DFT results

When the Ta_Zr–La_Zr complex in monoclinic zirconium oxide (charge -1, spin 1/2, about C1 symmetry, nucleus: Zr with 7 O at 2.02 to 2.29 Å, 3.96 Å from the atom with the most spin) is calculated with PBEsol on HSE06 geometries (remark: hardly checked against measurements for such a metal; the isotropic part is numerically unsure by about 3 MHz; the isotropic part lacks core polarization), the ⁹¹Zr isotropic hyperfine coupling constant is 7.33 MHz.